I2Li4PbSe2 (P4/mmm, No. 123), S replacing I (S(I)) (8-fold site), doped with 12.5% sulfur by GGA-PBE => length of lattice vector a 4.696 Å, unit cell dimension c 11.12 Å, ⟨dNN⟩ (dopant site, 8-fold coordination) 2.598 Å, volume change per atom -4.192 %
w-BN (P63mc, No. 186), (11-20)-oriented surface, 7.6-Å-thick slab by HSE03 => electron affinity 2.23 eV [measured: BN (cubic, F-43m): electron affinity -0.3 eV]
Br2MoO2 (Cc, No. 9), nanosheet, 2 ML by rev-vdW-DF2 => mean NN distance 2.039 Å, thickness d from the bottommost to the topmost atom 12.44 Å, average spacing between adjacent layers 7.569 Å
kieserite-type H2MgO5Se (C2/c, No. 15) by HSE06@PBE => theoretical largest spacing between adjacent energy levels near the Fermi level 5.420 eV, theoretical gap between the highest occupied and lowest unoccupied levels 5.420 eV